First-principles data

formula & symmetry & case & functional & remark & result \\
\hline
Co1 Pb1 Rh2 & No. 139 & - & PBEsol+DMFT & - & long-time d-shell moment in the paramagnet (maximum over sites) 1.828 μB; maximum short-time (τ = 0) d-shell moment 1.973 μB \\
Ag1 F6 Lu1 Rb2 & No. 225 & - & r2SCAN & - & formation energy per atom -3.18 eV atom⁻¹ \\
Cr1 Hg1 O2 & No. 166 & on the lattice of CrZnO2 & PBEsol & - & calculated band-gap energy 0.00 eV \\
Ga2 In1 & No. 139 & +3% uniaxial strain along [100], other dimensions held & HSE06 & doubtful: differences from other cells or methods may come from unequal k-meshes, smearings or other settings & elastic strain energy 3.095 meV per atom; stress along the uniaxial loading direction (positive for tension) 0.903 GPa \\
Cr1 In2 Ir2 Ni1 Ti2 & No. 115 & - & PBEsol & - & total magnetic moment per atom 0.15 μB/atom \\
Ni8 W1 & No. 139 & +2.4% uniaxial strain along [100] & MEAM (force field) & - & elastic strain energy 4.591 meV per atom; stress along the uniaxial loading direction (positive for tension) 5.133 GPa \\
wurtzite cadmium oxide & No. 186 & +1% uniaxial strain along [11-20] & PET-OMat-S (machine-learned potential) & - & elastic strain energy 0.313 meV per atom; stress along the uniaxial loading direction (positive for tension) 0.567 GPa \\
Ag1 Cl4 Cu2 & No. 111 & at 2 GPa & GFN1-xTB (tight binding) & doubtful: the average over energy may be far from the value at the Fermi level itself, and can even change the other way & mean density of states in a window of roughly ±0.2 eV centred on E$_{F}$ 2.119 states/eV per atom \\
Pb2ZrO2Se2 & I4/mmm & +2% uniaxial strain along [110] & SOGGA & - & volume per atom 19.9 A^3/atom \\
As2 La2 O2 Ti1 Zn1 & No. 115 & - & PBEsol & - & calculated band-gap energy 0.00 eV \\
Ge1 Ir3 Mn2 & No. 194 & - & r2SCAN & not the ground state & polycrystalline transverse sound velocity 2.159 km s⁻¹; elastic Debye temperature θ$_{D}$ 290.2 K \\
cadmium cyanamide & No. 122 & - & PET-OMAD-S (machine-learned potential) & - & elastic stiffness c44 12.47 GPa; ν (Hill average) 0.399; longitudinal sound speed in the polycrystalline material 4.137 km s⁻¹; polycrystalline transverse sound velocity 1.699 km s⁻¹; elastic Debye temperature θ$_{D}$ 224.6 K \\
AgCu4PdSn2 & Pmm2 & - & PBEsol & - & formation energy per atom -0.11 eV atom⁻¹ \\
Al4 As5 In2 Sb1 & No. 156 & - & PET-OMAD-S (machine-learned potential) & - & compression modulus 59 GPa \\
LiTiSn2O6 & I4/m & - & LDA & doubtful: it includes the strain energy of another functional's geometry & formation energy per atom -2.06 eV atom⁻¹ \\
Br6 Rh1 Sr1 & No. 166 & - & PBEsol & - & calculated band-gap energy 0.00 eV \\
thionyl chloride & No. 14 & at 1 GPa & rev-vdW-DF2 & doubtful & effective mass of electrons 2.21 m0 \\
CoNi & Pmma & at 20 GPa & EAM (force field) & - & volume per atom 10.0 A^3/atom \\
C$_{20}$H$_{17}$ClN$_{2}$O$_{4}$ & No. 1 & - & GW (G0W0@r²SCAN) & - & calculated band-gap energy 5.62 eV \\
Al1 Ga1 Se4 Zn1 & No. 82 & - & r2SCAN & - & orientationally averaged effective hole mass (harmonic average) 0.405 m0 \\
Hf1 Rh5 & No. 65 & - & r²SCAN+SOC & doubtful: it includes the strain energy of another functional's geometry & formation energy per atom -0.49 eV atom⁻¹ \\
La1 Sn1 & No. 63 & - & r2SCAN & - & mean density of states in a window of roughly ±0.2 eV centred on E$_{F}$ 0.742 states/eV per atom; Fermi velocity averaged over the Fermi surface 3.537 10⁵ m/s \\
ScPtCuSn & F-43m & - & r2SCAN & - & mean density of states in a window of roughly ±0.2 eV centred on E$_{F}$ 0.325 states/eV per atom; Fermi velocity averaged over the Fermi surface 5.365 10⁵ m/s; Hill shear modulus 28.39 GPa; E$_{Hill}$ 79.70 GPa; elastic stiffness c11 146.5 GPa; elastic stiffness c12 133.0 GPa \\
Cd1 O4 Sn1 Zn1 & No. 10 & - & HSEsol & - & calculated lowest direct bandgap 2.270 eV; median photon energy of the optical transitions 9.739 eV \\